Simulation summary

HSE12s gives orthorhombic Nb2Ti2ZrHfN6 (space group Amm2) (remark: doubtful: the cell and its end members may not have kept one structure) an excess enthalpy over a mechanical mixture of I4mm ZrTiNbN3 and I4mm HfTiNbN3 of 0.214 meV per atom.